Simulation summary

BiSc₆Se₄ [Cmcm] | DFT (r2SCAN) | g(E_F): 0.71 per eV per atom
HfZrIn [I4mm] | DFT (r2SCAN) | avg. Im ε_inter for λ from 800 to 2500 nm: 24
LaRhSn₂ [Cmcm] | DFT (r2SCAN) | B/G: 2.66 | longitudinal elastic wave velocity (v_l): 4.09 km/s | S-wave velocity V_S: 2.05 km/s | mean acoustic wave velocity: 2.29 km/s | Debye characteristic temperature: 236 K | amorphous limit of the lattice thermal conductivity: 0.54 W/m-K
BaSrAg₂S₂F₂ [P4mm] | r²SCAN + SOC | r2SCAN band gap with spin-orbit coupling: 1.76 eV
GdHTe [P6̄m2] | DFT (r2SCAN) | electron effective mass in the ab plane: 3.1 m_0 | electron effective mass along the c axis: 1.4 m_0
Pd14PtAg [Amm2] | DFT (r2SCAN) | n(Pd 4d) per atom summed over filled states: 9.3 | centre of gravity of the occupied Pd 4d states with respect to the Fermi energy: -2.52 eV | n(Pt 5d) per atom summed over filled states: 9.0 | centre of gravity of the occupied Pt 5d states with respect to the Fermi energy: -2.86 eV | n(Ag 4d) per atom summed over filled states: 9.8 | centre of gravity of the occupied Ag 4d states with respect to the Fermi energy: -4.23 eV
BaCaNi₃ [P3m1] | r²SCAN+rVV10 | g(E_F): 0.64 per eV per atom
CsTi2Br7 [P21/m] | r²SCAN+U+rVV10 | magnetization M: 0.00 Bohr magnetons per atom
Y₂NiF₈ [C2/m] | r²SCAN+U | magnetization M: 0.00 Bohr magnetons per atom
TaCoB [P2₁/m] | DFT (r2SCAN) | g(E_F): 0.36 per eV per atom
Y₄PTe₃ [Cmmm] | r²SCAN+rVV10 | Y 4d projected DOS at the Fermi level (states/eV per Y atom): 0.67 | P 3p projected DOS at the Fermi level (states/eV per P atom): 0.042 | Te 5s projected DOS at the Fermi level (states/eV per Te atom): 0.004 | Te 5p projected DOS at the Fermi level (states/eV per Te atom): 0.074
Sc₁₀Sn₄N₃ [I4/mmm] | DFT (r2SCAN) | n(Sc 3d) per atom summed over filled states: 1.8 | centre of gravity of the occupied Sc 3d states with respect to the Fermi energy: -2.54 eV | n(Sn 5s) per atom summed over filled states: 1.4 | centre of gravity of the occupied Sn 5s states with respect to the Fermi energy: -8.22 eV | n(Sn 5p) per atom summed over filled states: 3.4 | centre of gravity of the occupied Sn 5p states with respect to the Fermi energy: -2.76 eV